First-principles data

Q: What does ωB97M-V without VV10//ωB97X-D3(BJ) give for gaseous BPhCl2 (name: dichloro(phenyl)borane)?
A: The electric dipole moment is 2.33 D.

Q: What does ωB97X-D3(BJ) give for gaseous Ti(CH3CH(CH3)O)3(CH3C(CH3)O)?
A: The electric dipole moment is 2.25 D.

Task: estimate the ωB97X-D3(BJ) result for gaseous GeH3SiH2Cl.
Answer: electric dipole moment 1.36 D

Q: What does rev-vdW-DF2 give for gaseous Ag3(C8H10F3N2)3 (C8H10F3N2 has SMILES CC(C)(C)c1cc(C(F)(F)F)[n-]n1) (from the P21/c structure with 4 formula units per primitive unit cell, ordered representation of a disordered crystal)?
A: The electric dipole moment is 0.15 D and the mean distance between bonded silver and nitrogen atoms is 2.064 angstrom.

Task: estimate the ωB97X-D3(BJ) result for gaseous Nb(N(CH3)2)4(HCOO).
Answer: electric dipole moment 1.84 D

Q: What does ωB97X-D3(BJ) give for gaseous WO(CH3CH2O)F3?
A: The electric dipole moment is 4.33 D.

Task: estimate the ωB97X-D3(BJ) result for gaseous IrH(GeH3)(MeCp).
Answer: electric dipole moment 4.75 D

Task: estimate the ωB97X-D3(BJ) result for gaseous GeH2ClSiCl3.
Answer: electric dipole moment 1.72 D

Q: What does ωB97X-D3(BJ) give for gaseous Al(CH3)(OH)2?
A: The electric dipole moment is 1.51 D.

Q: What does ωB97X-D3(BJ) give for gaseous Ta(CH3)4Br?
A: The electric dipole moment is 1.94 D.

Task: estimate the rev-vdW-DF2 result for gaseous Os(C5H4Br)(C5H5) (C5H4Br has SMILES Brc1ccc[cH-]1) (from the P21/m structure with 2 formula units per primitive unit cell, hypothetical, modelled on the Ru analogue's crystal packing).
Answer: electric dipole moment 1.97 D, lowest harmonic wavenumber 29 1/cm and mean distance between bonded osmium and carbon atoms 2.193 angstrom

Task: estimate the ωB97X-D3(BJ) result for gaseous Al(N(CH3)2)2(iPr-amd) (iPr-amd: N,N'-diisopropylacetamidinate).
Answer: electric dipole moment 4.06 D

Q: What does ωB97M-V without VV10//ωB97X-D3(BJ) give for gaseous Hf(OMe)3(OSiMe3) (name: trimethoxo(trimethylsiloxo)hafnium)?
A: The electric dipole moment is 0.90 D.

Task: estimate the ωB97X-D3(BJ) result for gaseous Hf(CH3O)2I2.
Answer: electric dipole moment 4.18 D

Task: estimate the ωB97M-V without VV10//ωB97X-D3(BJ) result for gaseous Fe(CO)4(PF3) (name: tetracarbonyl(trifluorophosphine)iron).
Answer: electric dipole moment 0.41 D

Q: What does ωB97X-D3(BJ) give for gaseous Cu(SiCl3)(acac) (acac: acetylacetonate)?
A: The electric dipole moment is 5.96 D.